Computed values

* the gas-phase dissociative ionization e⁻ + AlMe2(OSiMe3) → AlMe(OSiMe3)⁺ (rearranged) + CH3 + 2 e⁻: ωB97M-V//ωB97X-D3(BJ) (remark: not checked against measurements) E_th (thermochemical, 0 K) 9.66 eV
* CCHCHCHCHC* → 2 CHCHC* on Si-terminated Mo₃Si(110): r2SCAN+rVV10//rev-vdW-DF2 (remark: the same calculation in rev-vdW-DF2 missed its lab check) intrinsic activation energy of the surface step, from the adsorbed reactant 1.13 eV
* Ru(0001) (clean) vs. a-SiO₂ (4.1 OH nm⁻²), initial uptake of bis(cyclopentadienyl)ruthenium after the inhibitor bis(dimethylamino)dimethylsilane (100 Pa; a full layer wherever it stays), precursor pressure at the surface 10 Pa: transition-state theory on optB88-vdW//r2SCAN+rVV10 (no better than guessing on published processes) (remark: r2SCAN+rVV10 missed its lab check on sticking probabilities; first steps on ideal surfaces, not a film's selectivity; one patch of a glass that a learned potential made; the slab has a lower form; this approach missed its lab check on selectivity; uptake on Ru(0001) may be too high; uptake on SiO2 may be too high) base-10 logarithm of the uptake rate on Ru(0001) relative to SiO₂ at 150 °C 11.4, base-10 logarithm of the uptake rate on Ru(0001) relative to SiO₂ at 250 °C 8.5, base-10 logarithm of the uptake rate on Ru(0001) relative to SiO₂ at 350 °C 6.9
* Cl_O defect in amorphous InGaZnO₄ with a low mass density of 4.75 g cm⁻³, original O-site coordination: 1 Ga + 2 Zn at 1.80, 1.91 and 2.10 Å, respectively: r²SCAN (remark: a learned potential made the glass; not checked against measurements; one site in one model) ΔE for filling V_O with ½Cl₂ (q = 0 → +1, E_F = E_CBM, negative if favorable) -2.48 eV, ΔE for filling V_O with ½Cl₂ (q = +2 → +1, E_F = E_CBM, negative if favorable) -4.07 eV